Calculated properties

SCAN run on ordered Al0.75Ga0.25As (Cm) (remark: doubtful: it includes the strain energy of another functional's geometry) finished: energy of mixing from GaAs and AlAs in the P63mc structure = 2.484 meV/atom
PW91 run on Bi2Mg2Ca (P-3m1), (0001)-oriented surface, d_slab = 7.6 Å finished: calculated band gap = 0.71 eV
DFT-PBE run on ordered Pb4C3Sn0.5Ge0.5 (F-43m) finished: density of states within about 0.4 eV of the Fermi level = 0.316 states/eV per atom, energy of mixing from Pb4C3Ge and Pb4C3Sn in the P-43m structure = 4.347 meV/atom
PET-OMat-S (machine-learned potential) run on AlGa2P3 (P3m1), Va_Al^{0}, 24-atom cell, μ_i = μ_i(pure element) finished: defect formation energy = 4.75 eV
DFT-PBEsol run on HfTiAg (I4mm), (100) surface, 4.6 Å film finished: density of states within about 0.2 eV of the Fermi level = 1.470 states/eV per atom
PBE+D3(BJ) run on AgSO3F (silver(I) fluorosulfate) (C2/m) finished: volume = 14.7 Å³/atom
DFT-PBEsol run on ordered Si0.5Ge0.5 (Pmma), (001)-oriented surface, H-terminated 22.4 Å slab (remark: doubtful: it includes the strain energy of another functional's geometry) finished: surface energy relative to the bulk and H2 molecules = 0.574 J/m²
HSE06@PBE run on Sn3ZnO4, freestanding sheet (remark: doubtful) finished: electron affinity = 2.54 eV